DFT results

With PBEsol, we obtain for La1 Mn1 N1 P1 (P4/nmm, #129) ((001) plane strained biaxially by +1.5%) a (001) out-of-plane strain of -1.346 %.
Calculations on K2NiF4-type Ca$_{2}$GeO$_{4}$ (I4/mmm, #139) ((001) plane strained biaxially by +1.5%) with HSE06 yield a (001) out-of-plane strain of -1.015 %.
With r2SCAN, we obtain for WMoGeSi3 (P4mm) (+2.25% biaxial strain in the (001) plane) a (001) out-of-plane strain of -0.752 %.
With r2SCAN, we obtain for Pb3CdSSe3 (P4mm) (+0.5% biaxial strain in the (001) plane) a (001) out-of-plane strain of -0.147 %.
With r2SCAN, we obtain for Au1 Rh8 (I4/mmm, #139) ((001) plane strained biaxially by -3%) a (001) out-of-plane strain of 3.014 %.
With r2SCAN, we obtain for Mg1 Pd1 Pt4 Sb1 (P4/mmm, #123) ((001) plane strained biaxially by -0.75%) a (001) out-of-plane strain of 0.956 %.
With r2SCAN, we obtain for Co4 Ni1 Ru1 Ti4 (P4/mmm, #123) ((001) plane strained biaxially by -0.75%) a (001) out-of-plane strain of 0.506 %.
With HSE06, we obtain for CsSnBr3 (P4/mbm) (-1.5% biaxial strain in the (001) plane) a (001) out-of-plane strain of 0.884 %.
Calculations on TaNbW6 (P4/mmm) (+2% biaxial strain in the (001) plane) with r2SCAN yield a (001) out-of-plane strain of -1.376 %.
Calculations on MgFePd6 (P4/mmm) (+1% biaxial strain in the (001) plane) with PBEsol yield a (001) out-of-plane strain of -1.395 %.
Calculations on Si2 W3 (P4/mbm, #127) ((001) plane strained biaxially by +2%) with r2SCAN yield a (001) out-of-plane strain of -2.362 %.
Calculations on C1 Co2 Mg1 Ru1 (P4/mmm, #123) ((001) plane strained biaxially by +1.5%) with PBEsol yield a (001) out-of-plane strain of -0.601 %.